Calculated properties

r²SCAN predicts that V2GaN (space group P6_3/mmc) has a density of 6.61 g cm⁻³, a ΔE vs. competing phases of 7 meV/atom, a cohesive energy per atom of 5.11 eV per atom and a density of states at the Fermi level of 0.68 per eV per atom. r²SCAN predicts that filled skutterudite LaFe4Sb12 has a density of 7.84 g cm⁻³, a ΔE vs. competing phases of 46 meV/atom, a cohesive energy per atom of 3.26 eV per atom and a density of states at the Fermi level of 0.23 per eV per atom.